Formula  Symmetry  Case  Method  DOS within ~0.4 eV of EF [states/eV per atom]
VW2Ge3Si3  Cm  arsenic substitutional on silicon (next to 2 Ge, 3 Si, 2 V and 3 W), sublattice concentration 1/9  DFT-PBE  0.283
skutterudite LaRu4P12  -  -  vdW-DF-C09  0.226
PtNiAl3  P3m1  Ga substituting for Ni, 1 in 6  DFT-PBEsol  0.218
TiMoS4  R3m  -  DFT (r2SCAN)  0.274
ZnAl6  R-3m  gallium substitutional on aluminum (site 1 of 3), sublattice concentration 1/24  DFT-PBE  0.362
Si2CGe  P3m1  neutral silicon monovacancy (site 4 of 6), supercell of 36 atoms  DFT-PBEsol  0.163
C16 Zr2Ni  I4/mcm  platinum substitutional on nickel, 25% Pt substitution  DFT-PBE  1.195
Sr2TiNbO6  P4/mmm  neutral carbon interstitial, supercell of 30 atoms  DFT-PBE  0.154